Computed values

Crystal; Space group; System; Method; Remark; Vacuum work function [eV]; experiment
Ir3Co; -; (100) film, about 8 Å thick, with Ni for the outermost Co; GGA-PBEsol; -; 5.49; -
TeSe2; -; Cl on the Se site in a sheet, 1 in 24; GGA-PBEsol; doubtful; 4.57; -
(1 1 0) orthorhombic La2Ni3 surface; Cmce; 4.4 Å film; r²SCAN; -; 2.59; -
(1 1 0) orthorhombic HfFeB4 surface; Cmmm; 11.1 Å film; GAM; -; 5.34; -
PdNiSn2; P-3m1; (10-10) surface, 13.9 Å film; r²SCAN; -; 4.30; -
(1 0 0) tetragonal Sc4GeS3 surface; I4/mmm; 13.1 Å film; SOGGA; -; 3.25; -
(0 0 1) orthorhombic TaNiB surface; Cmcm; 7.6 Å film; r²SCAN; -; 4.36; -
Ti2Mo2Rh; I4/mmm; (110) surface, 8.8 Å film; GGA-PBEsol; -; 4.47; -
TaCu; P4/nmm; (110) surface, 7.9 Å film; r²SCAN+SOC; -; 4.42; -
(0 0 1) body-centered cubic V surface; -; 10.4 Å film; LDA; -; 4.04; V (Im-3m): work function 4.3 eV (bulk)
(1 0 0) tetragonal CePd2Si2 surface; I4/mmm; 4.1 Å film; r²SCAN; -; 4.13; -
(0 1 0) monoclinic RhPt2Ge4 surface; C2/m; 8.4 Å film; WC; -; 4.42; -